{"compound": "reaction Ru(dmbd)(CO)3* + O* → Ru(CO)3* + CH3C(CH2)C(CH2)(CH3)O* on Ru(0001)", "system": "dmbd: 2,3-dimethylbutadiene", "method": "optB88-vdW//rev-vdW-DF2", "remark": "this method puts whole depositions too far uphill; a ligand is bound by another atom than usual", "ΔE_rxn (species adsorbed separately) [eV]": 0.88}
{"compound": "elementary step MoH(CO)2* + * → MoH(CO)* + CO* on Mo(110)", "method": "r2SCAN+rVV10//rev-vdW-DF2", "remark": "this method puts whole depositions too far uphill", "ΔE_rxn (species adsorbed separately) [eV]": 0.37}